Calculated properties

Calculations on nitrogen substituting for oxygen adjacent to nitrogen substituting for oxygen in hexagonal La<sub>2</sub>O<sub>3</sub> (charge -1, spin 1/2, on the O site with 6 La at a mean 2.73 Å and the O site with 4 La at a mean 2.39 Å, about Cs symmetry, nucleus: O with 4 La at 2.37 to 2.45 Å, 3.07 Å from the atom with the most spin) with r2SCAN on HSE06 geometries (remark: this charge is never the stable one; in a test radical the isotropic part was over 25% off the all-electron value) yield a ¹⁷O isotropic hyperfine coupling constant of -4.39 MHz and a uniaxial hyperfine constant b of the oxygen-17 nucleus (A∥ = a + 2b) of -3.50 MHz.
With RPBE//r2SCAN+rVV10, we obtain for the etch step (*O)SiF3 + ClF3(g) → *OClF2 + SiF4(g) (ClF3 breaking the last Si-O back bond; once the site has reacted with 2 HF) on OH-terminated SiO<sub>2</sub>(101) (α-cristobalite, single silanols, 4.9 OH nm⁻²) (computational cell spanning 1.63 nm² in the surface plane) (remark: r2SCAN+rVV10 missed its lab check on barriers; a higher saddle may lie on the way; a lower path may exist; the saddle covers only a later part of the step) a ΔE‡ relative to the adsorbed reactants of 1.62 eV, an E(TS) − E(separated reactants) of 1.75 eV and an overall barrier height (greatest energy of any state above any preceding one, desorption steps included) of 1.75 eV.
With r2SCAN with a full core hole, we obtain for an O atom (neighbours Zn at 1.87 Å (which has 4 O), Ga at 1.90 Å (3 O), In at 2.04 Å (5 O); 3.27 Å from the defect) at an O vacancy (charge 0; the missing O was bonded to 2 Ga and 1 Zn; nearest metals Zn at 1.6 Å, Ga at 1.7 Å, Ga at 2.3 Å, Ga at 2.8 Å and Zn at 3.7 Å) in a-InGaZnO (In:Ga:Zn = 1:2:1) (broadening = 1 eV, energy calibrated to expt. ZnO peak) (remark: such values missed their lab check; a learned potential made the glass) an O K-edge absorption onset at a cross section of 0.25 Mb of 531.96 eV, an O K-edge absorption centroid position in the 528–548 eV window of 538.69 eV, a position of the 1st of 3 absorption peaks at the O K edge of 534.1 eV, a hν at the 2nd of 3 O K-edge absorption maxima of 537.5 eV and an O K-edge photoabsorption peak location (no. 3 of 3) of 544.9 eV.
Calculations on rupture of the Si-N bond of Si(NHSiH<sub>3</sub>)<sub>3</sub>-NH<sub>2</sub> (cluster model of silicon nitride) in aqueous solution by the anion HO<sub>2</sub>⁻ with its O-O bond kept (3 extra explicit H2O, [etchant] = 1 M, associative pathway) with LC-ωPBE-D3(BJ)/SMD//B3LYP-D4 (remark: this method missed its lab check; ωB97M-V's Si-N barriers are far below those from measured etch rates) yield an activation free energy at 25 °C (largest rise from the reactants or any earlier minimum) of 44.6 kJ mol⁻¹ and a decadic logarithm of the Eyring–Polanyi rate per bond in s⁻¹ at 25 °C with etchant at 1 mol dm⁻³ of 5.0.
With HSE06 on r2SCAN geometries, we obtain for an O atom (bonded to 2 Ga and 2 Zn at 1.86 to 2.29 Å) in a-InGaZnO (In:Ga:Zn = 1:4:1) (pristine, quenched model 6) (remark: such values missed their lab check; a learned potential made the glass; the sign means little, as η is near 1) an oxygen-17 quadrupolar coupling C_Q of -3.40 MHz.
With LDA, we obtain for wurtzite-type ZnO with sodium substituted on 16.7% and boron on 16.7% of the cation sites (fully relaxed, one Zn<sub>32</sub>Na<sub>8</sub>B<sub>8</sub>O<sub>48</sub> SQS, uniform switching through the layered hexagonal (P6_3/mmc) structure) (remark: not checked against measurements) an energy of the switched state relative to the initial state, with the dopant sites unchanged of 9.5 meV per formula unit and a half of the polarisation reversal 2P_s along the c-axis of 91.3 μC/cm².
Calculations on the aqueous-phase attack of the OH⁻ ion that cleaves the Si–N bond of Si(NH<sub>2</sub>)<sub>2</sub>(OH)-NHSiH<sub>3</sub> (a cluster representing silicon nitride) (4 extra explicit H2O, [etchant] = 1 M, associative pathway) with ωB97M-V/SMD//B3LYP-D4 (remark: this method missed its lab check; ωB97M-V's Si-N barriers are far below those from measured etch rates) yield a ΔE‡_elec(gas) contribution to ΔG‡ (25 °C) of 43.8 kJ mol⁻¹, a continuum solvation component of the Gibbs free energy barrier at 25 °C of 14.0 kJ mol⁻¹, a zero-point vibrational energy (ZPVE) contribution to the Gibbs energy of activation at 25 °C of -6.5 kJ mol⁻¹, a thermal enthalpy contribution to the Gibbs free energy of activation at 25 °C of -2.3 kJ mol⁻¹ and a ΔG‡ − ΔH‡ at 25 °C (entropic term, −TΔS‡) of 6.5 kJ mol⁻¹.
Calculations on wurtzite-type GaN with calcium substituted on 16.7% and silicon on 16.7% of the cation sites ((0001) thin film, -2% epitaxial strain, one Ga<sub>32</sub>Ca<sub>8</sub>Si<sub>8</sub>N<sub>48</sub> SQS supercell, lowest unconstrained path found for ferroelectric switching of 48 f.u.) with HSE06 on r2SCAN+rVV10 geometries yield a theoretical energy gap (at the transition state) of 2.7 eV.
With PBEsol on HSE06 geometries, we obtain for beryllium substituting for gallium adjacent to lithium in an interstitial position in β-Ga<sub>2</sub>O<sub>3</sub> (C2/m) (charge +1, spin 1/2, on the Ga site with 4 O at a mean 1.84 Å, about Cs symmetry, nucleus: O with 1 Be at 1.56 Å and 2 Ga at 1.83 to 1.94 Å, 2.93 Å from the atom with the most spin, mean of 2 alike) a ¹⁷O isotropic hyperfine coupling constant of -3.28 MHz, a uniaxial hyperfine constant b of the oxygen-17 nucleus (A∥ = a + 2b) of -11.9 MHz, a ¹⁷O quadrupole coupling constant of 4.19 MHz and a Voronoi spin population of the atom of 0.074 electrons.
With PBEsol ΔSCF on HSE06+D3(BJ) geometries, we obtain for an added Cl atom (bonded to 2 Hf at 2.44 to 2.74 Å with an angle of 94°; 1.0 Å into the amorphous HfO2 from the interface) at an O dangling bond (backed by two Hf) with Cl in place of the O (charge 0; 1.0 Å into the amorphous HfO2 from the interface) in a stack of a-HfO<sub>2</sub>/ML-WS<sub>2</sub> (remark: atoms' shifts narrowly missed their lab check; one small model of the interface) a Cl 2p3/2 BE with respect to the VBM of monolayer WS<sub>2</sub> (calibrated to one measured peak) of 197.60 eV.
Calculations on Ir on Ga's site in wurtzite GaN (P63mc) (charge -1, spin 3/2, about C3v symmetry, nucleus: Ga with 4 N at 1.90 to 1.97 Å, 3.15 Å from the atom with the most spin, mean of 3 alike) with HSE yield an e²qQ/h for ⁶⁹Ga of -12.7 MHz, a η<sub>EFG</sub> of 0.33, a Voronoi spin population of the atom of 0.010 electrons, an integrated s spin density inside the atomic PAW sphere of 0.002 electrons, a p-orbital spin population in the atom's PAW sphere of 0.003 electrons and a N<sub>d</sub>↑ − N<sub>d</sub>↓ in the atom's PAW sphere of 0.003 electrons.
Calculations on gaseous PtF6 (name: platinum hexafluoride) with binary-encounter-Bethe (BEB) theory on G0W0 levels//ωB97X-D3(BJ) (remark: not checked against measurements) yield a total ionization cross section at an incident electron energy of 15 eV of 0.0507 Å², a total ionization cross section at an incident electron energy of 20 eV of 1.43 Å², a total ionization cross section at an incident electron energy of 30 eV of 5.06 Å², a total ionization cross section at an incident electron energy of 50 eV of 9.09 Å², a total ionization cross section at an incident electron energy of 70 eV of 10.9 Å² and a total ionization cross section at an incident electron energy of 100 eV of 11.8 Å².
Calculations on fluorine substituting for oxygen adjacent to tungsten substituting for hafnium in HfZrO<sub>4</sub> (Pc) (polar orthorhombic phase, Hf and Zr in alternate (001) planes, charge 0, spin 3/2, on the O site with 2 Hf and 1 Zr at a mean 2.11 Å, about C1 symmetry, nucleus: Zr with 7 O at 2.04 to 2.29 Å, 3.42 Å from the atom with the most spin) with PBEsol on HSE06 geometries (remark: hardly checked against measurements for such a metal; the isotropic part is numerically unsure by about 3 MHz; the isotropic part lacks core polarization) yield an isotropic hyperfine parameter a for zirconium-91 of -5.99 MHz.
With ωB97X-D3(BJ), we obtain for the post-reactive complex for InCl<sub>3</sub> + GeH<sub>4</sub> → InHCl<sub>2</sub> + GeH<sub>3</sub>Cl (ligand exchange, gas phase) (singlet spin state) a scissile In–Cl bond distance of 2.67 Å, a MBO(In–Cl) for the bond broken during the reaction of 0.32, a scissile Ge–H bond distance of 5.10 Å, a MBO(Ge–H) for the bond broken during the reaction of 0.00, a r_In–H (bond formed during the reaction) of 1.69 Å and a bond order (Mayer) of the In–H bond formed on going from reactants to products of 0.95.
With DD-r2SCAN, we obtain for gallium substituting for zirconium in monoclinic ZrO<sub>2</sub> (total magnetic moment 2 μB for q = +1 and 1 μB for q = 0, metastable configuration at q = +1) (remark: the same atoms are lower as another defect; such values missed their lab check) a 1D effective phonon energy ħΩ, charge +1, +1/0 CCD of 32 meV, a reorganisation energy λ for q = 0, starting at the q = +1 equilibrium geometry of 1.32 eV, an electron–phonon coupling strength (Huang–Rhys factor) in charge state 0, from the geometry of charge state +1 of 32, a 1D effective phonon energy ħΩ, charge 0, +1/0 CCD of 36 meV and an emission bandwidth at 0 K for electron capture by a center of charge +1 of 0.58 eV.
Calculations on H_i in a-SnO<sub>2</sub> (averaged over sites) with DD-PBE0 + transition-state theory with r2SCAN prefactors (remark: a learned potential made the glass; not checked against measurements) yield a base-10 logarithm of the transition-state-theory rate (per second) of the lowest-barrier proton migration step to another O, q = +1, 100 °C of 5.3, a base-10 logarithm of the transition-state-theory rate (per second) of the lowest-barrier proton migration step to another O, q = +1, 250 °C of 7.4 and a base-10 logarithm of the transition-state-theory rate (per second) of the lowest-barrier proton migration step to another O, q = +1, 400 °C of 8.6.
With harmonic transition-state theory on r2SCAN+rVV10//rev-vdW-DF2, we obtain for the elementary step Rh(acac)3* → Rh(acac)2* + acac* on Rh(211) with 5.6 NH nm⁻² preadsorbed (1.78 nm² cell, acac: acetylacetonate) (remark: the same calculation in rev-vdW-DF2 missed its lab check on clean surfaces' barriers; any barrier to entering the layer is left out; DFT didn't follow the whole path; the slab's lower magnetic state isn't used; may be too fast, as any rise to the separated fragments isn't counted) a log10 of the reactive sticking coefficient at 300 °C, neglecting site blocking by the layer of -3.3.
With rev-vdW-DF2, we obtain for the reaction Ir(cod)(Cp)* → Ir(Cp)* + cod* on Ir(211) precovered with 1.6 (Cp) per nm² (1.82 nm² cell, cod: 1,5-cyclooctadiene) (remark: this method missed its lab check on clean surfaces' barriers; the barrier may be far too high, as the path may not begin at the reactant's lowest pose; the path may rise further; any barrier to entering the layer is left out; only an estimate, as no saddle converged) a transition-state level on the energy profile, with the gas-phase reactant as zero of -0.21 eV.
With ωB97M-V//ωB97X-D3(BJ), we obtain for the gas-phase dissociative electron attachment e⁻ + PtHMe(cod) → PtHMe⁻ + cod (cod: 1,5-cyclooctadiene) (remark: not checked against measurements) a 0 K thermochemical limit for the reaction of 1.66 eV.
With GGA-PBEsol, we obtain for a rutile-type TiO<sub>2</sub>–HfO<sub>2</sub> superlattice with (100) interfaces ((m, n) = (7, 1) cation planes, stress σ = 0, SG P2, ideal rutile basis) (remark: the same calculation in r2SCAN+rVV10 missed its lab check; the rutile cell can't hold a distortion that may lower it; functionals disagree on whether it's polar; the cell is polar, so this may be a frozen ferroelectric's response; undoped rutile TiO2 comes out much too soft) a polar soft-mode frequency ω<sub>SM</sub> along a of 146 1/cm, a soft-mode frequency (E ∥ b) of 129 1/cm, a polar soft-mode frequency ω<sub>SM</sub> along c of 86 1/cm, a soft-mode dielectric strength normalised to the sum over all polar phonons (E ∥ a) of 0.56, a soft-mode fraction of the ionic dielectric tensor component ε<sub>ion</sub>,bb of 0.11 and a relative weight of the soft mode in the phonon part of the permittivity (E ∥ c) of 0.15.
Calculations on Re on Ti's site in rutile TiO2 (P42/mnm) (net spin 1 μB at charge +2 and 2 μB at charge +1, in a metastable form at charge +1) with HSE (remark: depends on the cell's size; from an extrapolated curve; such barriers missed their lab check, and real ones can be far lower) yield a ΔE<sub>b</sub> for electron capture, q = +2 (classical, from potential energy curves along the configuration coordinate) of 0.05 eV.
Calculations on an O atom (bonded to 2 In and 2 Zn at 2.02 to 2.41 Å) in amorphous In-Zn-O with In:Zn = 1:3 (pristine, quenched model 5) with HSE06 on r2SCAN geometries (remark: such values missed their lab check; a learned potential made the glass; the sign means little, as η is near 1) yield an oxygen-17 quadrupolar coupling C_Q of 3.03 MHz.
With HSE06 on r2SCAN geometries, we obtain for a Zn atom (bonded to 4 O; 3.69 Å from the defect) at an O vacancy (charge 0; the missing O was bonded to 2 Ga and 1 Zn; nearest metals Ga at 1.5 Å, Ga at 1.6 Å, Zn at 1.6 Å, Zn at 3.7 Å and Ga at 3.8 Å) in amorphous Ga-Zn-O with Ga:Zn = 2:1 (remark: such values missed their lab check; a learned potential made the glass) a ⁶⁷Zn quadrupolar coupling constant C_Q of 27.0 MHz.
With HSE, we obtain for tantalum in an interstitial position in Al<sub>4</sub>Sb<sub>3</sub>As (P-43m) (ordered alloy) (remark: a lower state may be missing; this method missed its lab check on levels) a ZPL energy for hole capture by the +1 charge state of 0.81 eV, a lattice reorganization energy λ (h⁺ capture, initial q = +1) of 0.12 eV, a mean phonon energy E<sub>ph</sub> for capture of a hole by the +1 charge state of 33 meV, a Huang–Rhys factor (lower bound) for hole capture in the +1 charge state of 3.6, a classical barrier for nonradiative hole capture in charge state +1 of 1.00 eV and a PL peak position for radiative hole capture by the +1 charge state of 0.69 eV.
With r2SCAN+rVV10, we obtain for the reaction CH3* + H* → CH4(g) (recombinative desorption) at two bonded surface atoms (In-CH3 and N-H) on otherwise clean InN(10-10) (1.61 nm² cell) (remark: not checked against measurements) a reaction energy including product desorption of 1.60 eV, a reaction energy to the adsorbed products, before desorption of 1.34 eV and an energy cost of desorbing the gaseous product from the surface of 0.26 eV.
Calculations on Na on In's site in bixbyite In2O3 (Ia-3) (on the In site with 6 O neighbours at a mean 2.18 Å, net spin 1 μB at charge -1 and 0 μB at charge -2) with HSE (remark: one charge is never the lowest (negative U); such values missed their lab check) yield a 1D effective phonon energy ħΩ, charge -1, -1/-2 CCD of 25 meV, a reorganisation energy λ for q = -2, starting at the q = -1 equilibrium geometry of 1.17 eV, an electron–phonon coupling strength (Huang–Rhys factor) in charge state -2, from the geometry of charge state -1 of 33 and a 1D effective phonon energy ħΩ, charge -2, -1/-2 CCD of 31 meV.
Calculations on aluminum substituting for germanium adjacent to aluminum substituting for germanium in rutile GeO<sub>2</sub> (charge 0, spin 1, about Cs symmetry, nucleus: Al with 6 O at 1.85 to 2.02 Å, part of the defect, 2.02 Å from the atom with the most spin) with HSE yield an aluminum-27 nuclear quadrupole coupling eQV_zz/h of -5.06 MHz, a η<sub>EFG</sub> of 0.86, a Voronoi spin population of the atom of -0.007 electrons, an integrated s spin density inside the atomic PAW sphere of -0.002 electrons, a p-orbital spin population in the atom's PAW sphere of -0.003 electrons and a N<sub>d</sub>↑ − N<sub>d</sub>↓ in the atom's PAW sphere of -0.002 electrons.
With rev-vdW-DF2, we obtain for AlH(CH<sub>3</sub>) on Al/Rh-terminated RhAl(110) with 3.0 preadsorbed PF<sub>3</sub> per nm² (1.01 nm² of surface per periodic cell) (remark: a bond is so stretched that an adsorbate may be little more than its pieces) a net charge of the adsorbed species by Bader analysis of 0.97 e, an adsorption-induced work function change of -0.32 eV and a wavenumber of the stiffest harmonic adsorbate mode of 3026 1/cm.
Calculations on the aqueous cleavage of the Ge-H bond of GeH2(GeH3)-H (a cluster model of germanium) by acid hydrolysis with H3O⁺ (direct mechanism with no adduct intermediate, 3 additional explicit waters, etchant concentration 1 mol/L) with ωB97M-V/SMD//B3LYP-D4 (remark: this method missed its lab check; the change with temperature is unreliable; ωB97M-V's barriers for Ge and SiGe are far above those from measured etch rates) yield an activation free energy at 80 °C (largest rise from the reactants or any earlier minimum) of 153.8 kJ mol⁻¹, a decadic logarithm of the Eyring–Polanyi rate per bond in s⁻¹ at 80 °C with etchant at 1 mol dm⁻³ of -9.9, an activation free energy at 160 °C (largest rise from the reactants or any earlier minimum) of 167.7 kJ mol⁻¹ and a decadic logarithm of the Eyring–Polanyi rate per bond in s⁻¹ at 160 °C with etchant at 1 mol dm⁻³ of -7.3.
With HSE, we obtain for iridium substituting for silicon in 4H-SiC (P6<sub>3</sub>mc) (4H polytype, charge -1, spin 1, on the hexagonal site of Si, about Cs symmetry, nucleus: Si with 4 C at 1.85 to 1.90 Å, 3.08 Å from the atom with the most spin, mean of 2 alike) (remark: the ground state is unsure; the isotropic part lacks core polarization) a ²⁹Si principal hyperfine coupling constant (smallest in magnitude) of -9.85 MHz, a ²⁹Si A-tensor principal component of second-largest magnitude of -10.3 MHz and a silicon-29 hyperfine interaction along the principal axis of strongest coupling of -11.5 MHz.
Calculations on yttrium substituting for hafnium adjacent to hydrogen in an interstitial position in HfO<sub>2</sub> (Pca2<sub>1</sub>) (charge +1, spin 1/2, about C1 symmetry, nucleus: O with 3 Hf at 2.08 to 2.18 Å and 1 Y at 3.06 Å, 2.72 Å from the atom with the most spin) with PBEsol on HSE06 geometries (remark: the electron may be partly the host's own) yield a ¹⁷O isotropic hyperfine coupling constant of -6.12 MHz, a uniaxial hyperfine constant b of the oxygen-17 nucleus (A∥ = a + 2b) of -13.1 MHz, a ¹⁷O quadrupole coupling constant of 0.82 MHz and a Voronoi spin population of the atom of 0.083 electrons.
With rev-vdW-DF2, we obtain for CH2CHCH2 adsorbed on Al-terminated NiAl(100) a net charge of the adsorbed species by Bader analysis of -1.95 e, a work function change upon adsorption at one adsorbate per 1.0 nm² of 0.09 eV and a wavenumber of the stiffest harmonic adsorbate mode of 2944 1/cm.